Calculated properties

Compound  Functional  E_seg relative to the bulk [eV]
In for Si in plane 1 (site 1, with 4 Si as neighbours) at a contact of amorphous Ti0.50Si0.50 on Si, sample 8  PET-MAD (a learned potential, unrelaxed)  -0.124